ZrTeS4 in P2/m, +1.8% shear strain between [100] and [010] by rVV10 → lowest Γ-point phonon frequency excluding acoustic modes (imaginary reported as negative) 39.89 cm^-1
CuIn2PS2 in I-4m2, No. 119 by PET-OMat-S (machine-learned potential) → lowest Γ-point phonon frequency excluding acoustic modes (imaginary reported as negative) 56.23 cm^-1, average lattice thermal conductivity at 300 K 8.086 W/m·K, κph(300 K) perpendicular to the c axis 8.777 W/m·K, lattice contribution to the c-axis thermal conductivity at 300 K 6.706 W/m·K, isotopically pure lattice thermal conductivity κ_pure at 300 K, averaged over x, y and z 8.111 W/m·K
GeSi2C2Sn in I-4m2 by HISS → lowest Γ-point phonon frequency excluding acoustic modes (imaginary reported as negative) 136.9 cm^-1
CaZn2Se3 in P3m1, No. 156 by PET-OMat-S (machine-learned potential) → lowest Γ-point phonon frequency excluding acoustic modes (imaginary reported as negative) 24.74 cm^-1
CaHfO3 in R3c, No. 161 by LDA → lowest Γ-point phonon frequency excluding acoustic modes (imaginary reported as negative) 165.4 cm^-1
InTaO4 in Cmmm, No. 65, sheared by +3% between the [010] and [100] axes by r2SCAN → lowest Γ-point phonon frequency excluding acoustic modes (imaginary reported as negative) 10.86 cm^-1, average electronic part of the relative permittivity 4.585, direction-averaged n(0) 2.141
Cs3RbNa2As2 in P3m1, No. 156 by SG4 → lowest Γ-point phonon frequency excluding acoustic modes (imaginary reported as negative) 34.12 cm^-1
Ti6CO2 in P-31m, No. 162 by MACE-MPA-0 (machine-learned potential) → lowest Γ-point phonon frequency excluding acoustic modes (imaginary reported as negative) 156.7 cm^-1
LaCu2Zn2 in I4/mmm, No. 139, (110) biaxial strain, ε = +3% by PBEsol → lowest Γ-point phonon frequency excluding acoustic modes (imaginary reported as negative) 89.34 cm^-1
ordered Mg0.6Zn0.4Te in I-4m2, No. 119, uniaxial strain ε = +2.25% along [001] by r2SCAN (remark: doubtful: two programs disagree under PBEsol) → lowest Γ-point phonon frequency excluding acoustic modes (imaginary reported as negative) 34.89 cm^-1, Δn (ne − no) -0.019
CdHgC4N4Se3S in P1, No. 1 by r2SCAN → lowest Γ-point phonon frequency excluding acoustic modes (imaginary reported as negative) 33.53 cm^-1
ZrAgAl in P-6m2, No. 187 by BLYP → lowest Γ-point phonon frequency excluding acoustic modes (imaginary reported as negative) 93.93 cm^-1
InAl4P4As in R3m, No. 160 by MACE-MPA-0 (machine-learned potential) → lowest Γ-point phonon frequency excluding acoustic modes (imaginary reported as negative) 51.06 cm^-1
SrZnS2O8 in P-3m1 by HSE06 → lowest Γ-point phonon frequency excluding acoustic modes (imaginary reported as negative) -72.75 cm^-1
NaHS in I4/m, No. 87, (001) biaxial strain, ε = +2.4% by r2SCAN → lowest Γ-point phonon frequency excluding acoustic modes (imaginary reported as negative) 39.86 cm^-1, average electronic part of the relative permittivity 3.126, direction-averaged n(0) 1.768, Δn (ne − no) -0.065
Nb3Ta2Mo2 in R-3m by PET-OMAD-S (machine-learned potential) → lowest Γ-point phonon frequency excluding acoustic modes (imaginary reported as negative) 102.7 cm^-1
Pb2TaO4 in I4/mmm, at 2 GPa by optB88-vdW → lowest Γ-point phonon frequency excluding acoustic modes (imaginary reported as negative) 53.81 cm^-1
Cd2Zn2S3Se in R3m by PET-OMat-S+D3(BJ) (machine-learned potential) → lowest Γ-point phonon frequency excluding acoustic modes (imaginary reported as negative) 32.97 cm^-1
YCu4Al2 in I4/mmm, No. 139 by PBEsol → lowest Γ-point phonon frequency excluding acoustic modes (imaginary reported as negative) 114.4 cm^-1, phonon-induced electrical resistivity parallel to the basal plane at 300 K 14.61 uOhm cm, e-ph resistivity at 300 K (I ∥ c) 15.11 uOhm cm, λ 0.314, 300 K electron mean free path 9.496 nm
Ca3ZnAl3Cd2 in P-62m by SevenNet-0 (machine-learned potential) (remark: doubtful: it relaxed to a cell whose proportions differ from the given one's by over 8%) → lowest Γ-point phonon frequency excluding acoustic modes (imaginary reported as negative) 71.24 cm^-1
Ca2PtAu in Amm2, No. 38 by PBEsol → lowest Γ-point phonon frequency excluding acoustic modes (imaginary reported as negative) 66.84 cm^-1
Ni2Ag2Zn in I4/mmm, No. 139 by PET-OMat-S (machine-learned potential) → lowest Γ-point phonon frequency excluding acoustic modes (imaginary reported as negative) 90.81 cm^-1
Sr2AgGa in P4/mmm, No. 123 by PBEsol → lowest Γ-point phonon frequency excluding acoustic modes (imaginary reported as negative) 71.74 cm^-1
NaTl2InBr4 in P2/m by r2SCAN → lowest Γ-point phonon frequency excluding acoustic modes (imaginary reported as negative) 21.42 cm^-1, average electronic part of the relative permittivity 4.484, direction-averaged n(0) 2.118